Simulation summary

* metathesis reaction PtF6 + TiCl4 → PtClF5 + TiCl3F in the gas phase: r2SCAN-D4//ωB97X-D3(BJ) (remark: not checked against measurements; strong spin-orbit coupling is left out) reaction enthalpy at 298 K -96.7 kJ/mol
* protonolysis reaction SiCl(OH)3(g) + H2O(g) → Si(OH)4(g) + HCl(g): PW6B95-D3(BJ)//ωB97X-D3(BJ) reaction enthalpy at 298 K -14.4 kJ/mol
* Ir(CO)3 + CH3Cl abstraction channel of the gas-phase IrCl(CO)3 + CH3 reaction: r2SCAN-D4//ωB97X-D3(BJ) (remark: the same calculation in ωB97M-V missed its lab check on transition metals' reaction enthalpies; strong spin-orbit coupling is left out) reaction enthalpy at 298 K 42.1 kJ/mol
* metathesis reaction WOF4 + Al(CH3)2Cl → WOClF3 + Al(CH3)2F in the gas phase: ωB97M-V//ωB97X-D3(BJ) (remark: not checked against measurements) reaction enthalpy at 298 K 4.5 kJ/mol, Gibbs energy of reaction at 100 °C and 1 bar -0.6 kJ/mol, Gibbs energy of reaction at 200 °C and 1 bar -1.9 kJ/mol, Gibbs energy of reaction at 300 °C and 1 bar -3.2 kJ/mol, Gibbs energy of reaction at 400 °C and 1 bar -4.6 kJ/mol
* the gas-phase ligand exchange TiHCpCl2 + AlH3 → TiH2CpCl + AlH2Cl: PBE0-D3(BJ)//ωB97X-D3(BJ) (remark: not checked against measurements) reaction enthalpy at 298 K 31.6 kJ/mol
* gas-phase ligand exchange Pt(MeCp)(CH3)3 + Al(C2H5)3 → Pt(C2H5)(MeCp)(CH3)2 + Al(C2H5)2(CH3): ωB97M-V//ωB97X-D3(BJ) (remark: not checked against measurements) reaction enthalpy at 298 K -19.1 kJ/mol, Gibbs energy of reaction at 100 °C and 1 bar -20.6 kJ/mol, Gibbs energy of reaction at 200 °C and 1 bar -21.5 kJ/mol, Gibbs energy of reaction at 300 °C and 1 bar -22.6 kJ/mol, Gibbs energy of reaction at 400 °C and 1 bar -23.7 kJ/mol
* WOCl4 + HCOOH → W(HCOO)(OH)Cl4 (addition, gas phase): r2SCAN-D4//ωB97X-D3(BJ) (remark: not checked against measurements) reaction enthalpy at 298 K 17.2 kJ/mol
* metathesis reaction ReCl5 + AlI3 → ReCl4I + AlClI2 in the gas phase: PBE0-D3(BJ)//ωB97X-D3(BJ) (remark: not checked against measurements; strong spin-orbit coupling is left out) reaction enthalpy at 298 K -23.7 kJ/mol
* the gas-phase oxidative addition Ir(acac)(CO) + PH3 → IrH(acac)(PH2)(CO), acac: acetylacetonate: ωB97M-V//ωB97X-D3(BJ) (remark: this method missed its lab check on transition metals' reaction enthalpies) reaction enthalpy at 298 K -200.3 kJ/mol, Gibbs energy of reaction at 100 °C and 1 bar -144.8 kJ/mol, Gibbs energy of reaction at 200 °C and 1 bar -129.7 kJ/mol, Gibbs energy of reaction at 300 °C and 1 bar -114.7 kJ/mol, Gibbs energy of reaction at 400 °C and 1 bar -99.8 kJ/mol
* gas-phase reaction MoOF4 + CH3CH(CH3)OH → MoO(CH3CH(CH3)O)F3 + HF: ωB97M-V//ωB97X-D3(BJ) (remark: this method missed its lab check on transition metals' reaction enthalpies) reaction enthalpy at 298 K -10.2 kJ/mol, Gibbs energy of reaction at 100 °C and 1 bar 0.6 kJ/mol, Gibbs energy of reaction at 200 °C and 1 bar 4.2 kJ/mol, Gibbs energy of reaction at 300 °C and 1 bar 7.7 kJ/mol, Gibbs energy of reaction at 400 °C and 1 bar 11.3 kJ/mol
* the gas-phase ligand exchange YCl3 + SiH2Cl2 → YHCl2 + SiHCl3: r2SCAN-D4//ωB97X-D3(BJ) (remark: not checked against measurements) reaction enthalpy at 298 K 140.9 kJ/mol
* gas-phase abstraction NbH3Cp2 + NH2 → NbH2Cp2 + NH3: PBE0-D3(BJ)//ωB97X-D3(BJ) (remark: the same calculation in ωB97M-V missed its lab check on transition metals' reaction enthalpies) reaction enthalpy at 298 K -188.1 kJ/mol
* protonolysis reaction SiI3OCH3(g) + HI(g) → SiI4(g) + CH3OH(g): PW6B95-D3(BJ)//ωB97X-D3(BJ) reaction enthalpy at 298 K 33.4 kJ/mol
* protonolysis reaction Si(CH3)4(g) + N2H4(g) → Si(CH3)3(NHNH2)(g) + CH4(g): PW6B95-D3(BJ)//ωB97X-D3(BJ) reaction enthalpy at 298 K -61.4 kJ/mol
* the gas-phase reaction MoH2Cp2 + SiF(OSiH3)3 → MoH2CpF + Si(OSiH3)3(cyclo[CHCHCHCHCH]), second reactant: a molecular model of a fluoride; surface modeled: silica: ωB97M-V//ωB97X-D3(BJ) (remark: not checked against measurements) reaction enthalpy at 298 K 250.0 kJ/mol, Gibbs energy of reaction at 100 °C and 1 bar 240.5 kJ/mol, Gibbs energy of reaction at 200 °C and 1 bar 237.7 kJ/mol, Gibbs energy of reaction at 300 °C and 1 bar 234.7 kJ/mol, Gibbs energy of reaction at 400 °C and 1 bar 231.7 kJ/mol
* the gas-phase ligand exchange Ir(acac)(cod) + SiH(CH3)3 → IrH(cod) + Si(CH3)3(OC(CH3)(CHC(CH3)(O))), acac: acetylacetonate, cod: 1,5-cyclooctadiene: PBE0-D3(BJ)//ωB97X-D3(BJ) (remark: not checked against measurements) reaction enthalpy at 298 K 142.2 kJ/mol
* reaction of Co(acac)2 with SiH2I2 in the gas phase to give Co(acac)I and SiH2IOC(CH3)(CHC(CH3)(O)), acac: acetylacetonate: ωB97M-V//ωB97X-D3(BJ) (remark: not checked against measurements) reaction enthalpy at 298 K 15.7 kJ/mol, Gibbs energy of reaction at 100 °C and 1 bar 8.7 kJ/mol, Gibbs energy of reaction at 200 °C and 1 bar 6.8 kJ/mol, Gibbs energy of reaction at 300 °C and 1 bar 4.9 kJ/mol, Gibbs energy of reaction at 400 °C and 1 bar 3.1 kJ/mol
* homogeneous gas reaction in which Ru(PF3)4 oxidatively adds H2 to afford RuH2(PF3)4: PW6B95-D3(BJ)//ωB97X-D3(BJ) (remark: the same calculation in ωB97M-V missed its lab check on transition metals' reaction enthalpies) reaction enthalpy at 298 K -145.2 kJ/mol
* the gas-phase abstraction Sc(acac)3 + CH3 → Sc(CH3C(O)CHC(CH2)O)(acac)2 + CH4, acac: acetylacetonate: PBE0-D3(BJ)//ωB97X-D3(BJ) (remark: the same calculation in ωB97M-V missed its lab check on transition metals' reaction enthalpies) reaction enthalpy at 298 K -47.4 kJ/mol
* metathesis reaction Al(CH3)2Cl + SnCl4 → Al(CH3)Cl2 + Sn(CH3)Cl3 in the gas phase: PBE0-D3(BJ)//ωB97X-D3(BJ) (remark: not checked against measurements) reaction enthalpy at 298 K -87.5 kJ/mol
* reaction of Hf(N(CH3)2)4 with Si2H6 in the gas phase to give HfH(N(CH3)2)3 and CH3N(CH3)SiH2SiH3: PW6B95-D3(BJ)//ωB97X-D3(BJ) (remark: not checked against measurements) reaction enthalpy at 298 K 53.3 kJ/mol
* homogeneous gas-phase silylation step SiH3N(CH3)2 + Si2Cl6 → SiH3SiCl3 + SiCl3N(CH3)2: ωB97M-V//ωB97X-D3(BJ) (remark: not checked against measurements) reaction enthalpy at 298 K -37.2 kJ/mol, Gibbs energy of reaction at 100 °C and 1 bar -43.0 kJ/mol, Gibbs energy of reaction at 200 °C and 1 bar -45.0 kJ/mol, Gibbs energy of reaction at 300 °C and 1 bar -47.1 kJ/mol, Gibbs energy of reaction at 400 °C and 1 bar -49.3 kJ/mol
* gas-phase H-atom attack on Cu(dmap)2 that leaves Cu(CH3N(CH3)CH2C(CH3)O)(dmap) and releases H2, dmap: 1-dimethylamino-2-propoxide: ωB97M-V//ωB97X-D3(BJ) (remark: this method missed its lab check on transition metals' reaction enthalpies) reaction enthalpy at 298 K -160.5 kJ/mol, Gibbs energy of reaction at 100 °C and 1 bar -172.7 kJ/mol, Gibbs energy of reaction at 200 °C and 1 bar -175.8 kJ/mol, Gibbs energy of reaction at 300 °C and 1 bar -178.8 kJ/mol, Gibbs energy of reaction at 400 °C and 1 bar -181.9 kJ/mol
* the gas-phase protolysis InCl3 + CH3C(O)OH → In(CH3C(O)O)Cl2 + HCl: PW6B95-D3(BJ)//ωB97X-D3(BJ) reaction enthalpy at 298 K -5.5 kJ/mol
* protonolysis reaction WH3Cl2(g) + H2(g) → WH4Cl(g) + HCl(g): CCSD(T)//ωB97X-D3(BJ) (remark: the same calculation in ωB97M-V missed its lab check on transition metals' reaction enthalpies; strong spin-orbit coupling is left out) reaction enthalpy at 298 K 142.0 kJ/mol
* metathesis reaction TiHBr3 + BH3 → TiH2Br2 + BH2Br in the gas phase: PW6B95-D3(BJ)//ωB97X-D3(BJ) (remark: not checked against measurements) reaction enthalpy at 298 K 109.4 kJ/mol
* protolytic ligand substitution of ScBr3(g) with CH3CH(CH3)OH(g) that produces Sc(CH3CH(CH3)O)Br2(g) and releases HBr(g): ωB97M-V//ωB97X-D3(BJ) (remark: this method missed its lab check on transition metals' reaction enthalpies) reaction enthalpy at 298 K 2.5 kJ/mol, Gibbs energy of reaction at 100 °C and 1 bar 6.4 kJ/mol, Gibbs energy of reaction at 200 °C and 1 bar 7.9 kJ/mol, Gibbs energy of reaction at 300 °C and 1 bar 9.4 kJ/mol, Gibbs energy of reaction at 400 °C and 1 bar 10.9 kJ/mol
* the gas-phase protolysis NbF5 + HBr → NbBrF4 + HF: PBE0-D3(BJ)//ωB97X-D3(BJ) (remark: the same calculation in ωB97M-V missed its lab check on transition metals' reaction enthalpies) reaction enthalpy at 298 K 25.5 kJ/mol
* homogeneous gas reaction in which RuCl4 oxidatively adds HCl to afford RuHCl5: PBE0-D3(BJ)//ωB97X-D3(BJ) (remark: the same calculation in ωB97M-V missed its lab check on transition metals' reaction enthalpies; a ground state's spin is unsure; spin-contaminated; a species has a lower, rearranged form) reaction enthalpy at 298 K 171.7 kJ/mol
* metathesis reaction RuH(O)F3 + BH3 → RuH2(O)F2 + BH2F in the gas phase: r2SCAN-D4//ωB97X-D3(BJ) (remark: not checked against measurements; a species has a lower, rearranged form) reaction enthalpy at 298 K -165.5 kJ/mol
* metathesis reaction TiHI3 + SiH4 → TiH2I2 + SiH3I in the gas phase: r2SCAN-D4//ωB97X-D3(BJ) (remark: not checked against measurements) reaction enthalpy at 298 K 125.3 kJ/mol
* homogeneous gas-phase silylation step IrCl3 + SiHCl3 → Ir(SiCl3)Cl2 + HCl: ωB97M-V//ωB97X-D3(BJ) (remark: not checked against measurements; strong spin-orbit coupling is left out) reaction enthalpy at 298 K -89.6 kJ/mol, Gibbs energy of reaction at 100 °C and 1 bar -78.8 kJ/mol, Gibbs energy of reaction at 200 °C and 1 bar -75.3 kJ/mol, Gibbs energy of reaction at 300 °C and 1 bar -71.8 kJ/mol, Gibbs energy of reaction at 400 °C and 1 bar -68.3 kJ/mol